gas-phase dissociative electron attachment e⁻ + GeCl3(OMe) → GeCl3⁻ + OCH3 by B2GP-PLYP-D3(BJ)//ωB97X-D3(BJ) (remark: not checked against measurements) => thermochemical threshold at 0 K -0.11 eV
AlOF (amorphous), reaction AlCl2* + F* + HCl(g) → AlCl3* + HF(g) at a top Al atom (originally bonded to 4 F and 2 O), surface: rebuilt, cell area: 1.39 nm² by RPBE//r2SCAN+rVV10 (remark: not checked against measurements; a state may be metastable; one site of one small amorphous model) => ligand-uptake reaction energy 1.02 eV
SiH<sub>2</sub>Br<sub>2</sub> on Si-terminated tetragonal MoSi<sub>2</sub>(112) by rev-vdW-DF2 (remark: this method missed its lab check) => adsorption energy ΔE<sub>ads</sub> (exothermic negative) -0.47 eV, formation energy referenced to gas-phase HBr, SiH<sub>4</sub> and H<sub>2</sub> -1.99 eV
Rh(Me-amd)(CO)<sub>2</sub>/purge/O<sub>2</sub>/purge/H<sub>2</sub>/purge sequence for thermal ALD of Rh on Rh(111), doses: 10 Pa for 2 s then 100 Pa for 10 s then 100 Pa for 10 s, with 5 s purges, Me-amd: N,N'-dimethylacetamidinate by a mean-field microkinetic model on rev-vdW-DF2 (worse than guessing on published processes) (remark: this model missed its lab check; depends on steps whose barriers are unknown; the model has no sink for the precursor's carbon, so any that stays limits growth; no sign that the precursor is stable; the precursor may go on decomposing, so the real window may end far lower; the film may be impure; the window has gaps) => upper edge of the ALD window within the scanned range of 50 to 400 °C 275 °C
the bcc W(110) / 15.1 O atoms per nm² / fcc Cu(111) junction, listed from the bottom up, matched at 14:18 surface cells, strained by up to 1.3%, each crystal's close-packed rows turned from the last one's by 6° by PBEsol (remark: the same calculation in r2SCAN missed its lab check; an idealized interface) => work of separation at the weakest cut 0.80 J m-2
free-standing TiO<sub>2</sub>(100) thin film (rutile, P42/mnm, 6 cation layers), 2×2 cell, with 3 × (O replaced by 2 F) on each face per 54 Å² cell by r2SCAN+rVV10 (remark: not checked against measurements) => d_1,2 (cation layers numbered from the surface, mean of both surfaces) 2.532 Å, d_2,3 (cation layers numbered from the surface, mean of both surfaces) 2.290 Å, d_3,4 (cation layers numbered from the surface, mean of both surfaces) 2.305 Å
amorphous SiO<sub>2</sub> with 4.1 OH/nm², reaction CoCp(CO)2 → Co(C5H5)(CO)* + CO (CoCp(CO)2 = dicarbonyl(cyclopentadienyl)cobalt), 1.45 nm² supercell, gas pressure 10 Pa by transition-state theory on optB88-vdW//r2SCAN+rVV10 (remark: r2SCAN+rVV10 missed its lab check on sticking probabilities; one patch of a glass that a learned potential made; the slab has a lower form; with estimated vibrations) => log10 of the forward rate constant from the adsorbed state (s⁻¹) at 250 °C -8.2
single Ni atom on freestanding monolayer h-BN with a tetravacancy (one B and its three nearest neighbours missing) by r2SCAN+rVV10 (remark: not checked against measurements; the atom falls into the opening, which then holds it; leaving the opening costs more) => through-sheet diffusion barrier from where the atom lands 0.00 eV
a-In–Ga–Zn–O with cation ratio In:Ga:Zn = 3:1:1, O atom (bonded to 2 In, 1 Ga and 1 Zn; 3.15 Å from the defect) at interstitial H (charge +1; as a hydroxyl; nearest metals In at 2.4 Å, In at 2.8 Å, Zn at 2.8 Å, In at 2.8 Å and In at 2.9 Å) by LAK on r2SCAN geometries (remark: such values missed their lab check; a learned potential made the glass) => NQCC C_Q for ¹⁷O 2.42 MHz
Cu<sub>2</sub>O(100) with a bridging OH density of 5.6 nm⁻², as a model of the native oxide on Cu, reaction O-H* + MoCp2H2 → O-MoH2(C5H5)* + CpH (with that O pulled off the surface; MoCp2H2 = bis(cyclopentadienyl)dihydridomolybdenum), 1.43 nm² supercell by optB88-vdW//r2SCAN+rVV10 (remark: not checked against measurements; other bonds change too) => ΔE<sub>rxn</sub> (separated reactants → adsorbed products) -0.13 eV, ΔE<sub>r</sub> for non-interacting reactants going to non-interacting products -0.03 eV, desorption energy E<sub>des</sub> of the gas-phase product 0.10 eV
Ir (space group Fm-3m), suspended (110)-oriented film, 1.09 nm in thickness,, 8-layer slab at 300 K, current in the [1-10] direction by r²SCAN (remark: not checked against measurements; a lower magnetic state may have been missed; magnetic here, unlike the bulk, perhaps spuriously; functionals differ widely on its moments) => G<sub>ball</sub>/W (ΔE<sub>F</sub> = -0.2 eV) 20.7 G₀/nm, G<sub>ball</sub>/W (ΔE<sub>F</sub> = -0.1 eV) 21.1 G₀/nm, G<sub>ball</sub>/W (ΔE<sub>F</sub> = +0.1 eV) 23.2 G₀/nm, G<sub>ball</sub>/W (ΔE<sub>F</sub> = +0.2 eV) 23.9 G₀/nm
Cu (fcc) sigma-9 (114)[1-10] symmetric tilt boundary containing O, site of lowest segregation energy, one solute atom per 1.08 nm² by r²SCAN => minimum O-Cu distance from the solute 1.99 Å, QTAIM charge of the O solute -1.14 e, Voronoi polyhedral volume of the O solute atom 8.4 Å³
bare TiN(100) slab, (cyclopentadienyl)trimethoxohafnium adsorbed, 1.16 nm² supercell by r2SCAN+rVV10 (remark: crowded by its periodic images) => nearest-neighbor distance from the molecule's Hf to surface N 2.12 Å, nearest-neighbor distance from the molecule's O to surface Ti 2.06 Å, maximum Hf-O bond strain in the molecule on adsorption 10 %, net QTAIM (Bader) charge of the adsorbed species -0.47 e
amorphous Si3N4 with 4.3 NH2 and 4.3 NH per nm², reaction [C5H7O2]* + WCl5 → Cl* + [C5H7O2]WCl4 at a full inhibitor layer of acetylacetone (enol) (bound by Hacac + NH2* → C5H7O2* + NH3; 3.4 per nm²), less one molecule per cell,, 1.16 nm² cell, gas at 10 Pa by transition-state theory on r2SCAN+rVV10 (remark: not checked against measurements; its edge-sharing tetrahedra may be unusually reactive; one patch of a glass that a learned potential made; the slab has a lower form; with estimated vibrations) => log10 of the net rate per site in s⁻¹ at 250 °C, ignoring competing reactions -21.3, log10 of the net rate per site in s⁻¹ at 400 °C, ignoring competing reactions -15.7, log10 of the net rate per site in s⁻¹ at 550 °C, ignoring competing reactions -13.2
BN (space group F-43m), 30° Shockley partial, Burgers vector 1/6⟨112⟩, line along ⟨110⟩, glide plane (111), lowest core structure found, dipole array with cores 12 Å apart by r²SCAN (remark: not checked against measurements; the cell has little or no gap, so it may not be converged) => minimum B-N bond length at the B core 1.48 Å, length of the most extended boron–nitrogen bond at the boron core 1.68 Å
AlN (space group P6<sub>3</sub>mc), Al-site In at a c-type TSD, Burgers vector b = [0001], ξ ∥ [0001], most stable core structure found, defect spacing of 10.0 Å along the dislocation line by r²SCAN (remark: this method missed its lab check in Si) => binding energy to the dislocation in charge state 0 (positive = attractive) 2.16 eV
flat, uncovered (101) face of WSi<sub>2</sub> in the C11b structure, ending in a layer of Si atoms, cleaved so that the top layer lies 0.99 Å above the next layer, (W), 1×1 cell by PBEsol + SOC + Boltzmann transport (remark: the same calculation in r2SCAN missed its lab check on pure metals) => non-specularity 1 − p of electron scattering (0 if specular) 0.486, Δρ·d per surface, thick-film limit, averaged over current directions 47.93 μΩ cm nm, resistivity increase due to surface scattering times film thickness, per surface, for thick films carrying current along [010] 4.76 μΩ cm nm, resistivity increase due to surface scattering times film thickness, per surface, for thick films carrying current along [10-1] 89.54 μΩ cm nm, unrelaxed 1 − p, with p the Fuchs specularity parameter (0 for specular reflection) 0.484, (ρ − ρ<sub>bulk</sub>)·d per surface of a thick film in the fully diffuse limit 98.56 μΩ cm nm
Si(100)-(2×1), with one OH and one H on each dimer, and every OH on the same side of the row, aniline adsorbed, 1.18 nm² cell by rev-vdW-DF2//r2SCAN+rVV10 (remark: not checked against measurements) => E<sub>ads</sub> of the molecule (negative = bound) -0.76 eV
titanium-doped ZrO<sub>2</sub> in the polar Pca2_1 phase, Ti on 12.5% of cation sites, (111) film with ε<sub>xx</sub> = ε<sub>yy</sub> = 0% in the film plane, one quasirandom Zr<sub>28</sub>Ti<sub>4</sub>O<sub>64</sub> supercell, monodomain, index 1 for the long axis, index 3 for the polarization direction relative to fluorite by LDA (remark: not checked against measurements) => effective piezoelectric coefficient d<sub>33</sub>,f of a clamped film along the film normal -2.34 pm/V
exit-channel complex of the protolysis PtCl₂(CO)₂(g) + HCOOH(g) → Pt(HCOO)Cl(CO)₂(g) + HCl(g), total electron spin 0 by PW6B95-D3(BJ)//ωB97X-D3(BJ) (remark: not checked against measurements) => ΔH(298 K) relative to separated reactants 16.2 kJ/mol
the gas-phase reaction Ta2F10 → 2 TaF5 by CCSD(T)//PBE0-D3(BJ) (remark: not checked against measurements) => dissociation enthalpy ΔH<sub>diss</sub> at 298 K 117.0 kJ/mol
gaseous CoCl(OH), name: chloro(hydroxo)cobalt by ωB97M-V//ωB97X-D3(BJ) => cobalt 3d content of the orbital containing the added electron in the relaxed negative ion 94 %, root-mean-square radius of the excess electron's orbital at the optimized anion geometry 0.9 Å
3C-SiC (space group F-43m), Ag<sub>i</sub> center by r2SCAN with HSE06 band edges (remark: a lower state may be missing; a further charge may be stable) => maximum stable charge state, q<sub>max</sub> 1 e, lowest stable charge state q 0.00 e
a-In-Ga-O (cation ratio In:Ga = 1:5), O atom (neighbours Ga at 2.00 Å (which has 3 O), Ga at 2.04 Å (5 O), Ga at 2.05 Å (4 O), In at 2.21 Å (5 O); 2.58 Å from the defect) at an O vacancy holding one H (charge +1; as H on metal; the missing O was bonded to 3 Ga; nearest metals Ga at 2.0 Å, Ga at 2.2 Å, Ga at 2.7 Å, Ga at 3.0 Å and Ga at 3.3 Å) by HSE06 on r2SCAN geometries (remark: such values missed their lab check; a learned potential made the glass; includes a lasting rearrangement of the glass) => NQCC C_Q for ¹⁷O -1.82 MHz, quadrupolar asymmetry parameter η<sub>Q</sub> 0.56